First-principles data

| compound | symmetry | functional | result | experiment |
|---|---|---|---|---|
| triclinic Cu₂O₆Ru | P1 | r2SCAN | net magnetic moment μ 0.0 μB/atom | - |
| tetragonal Cs₂Te | I4̄2d | r2SCAN+rVV10 | ρ 3.59 g/cm³; energy relative to competing phases 81 meV per atom; cohesive energy per atom 2.53 eV/atom | Cs2Te (Pnma): density 4.3 g/cm³ (pycnometric) |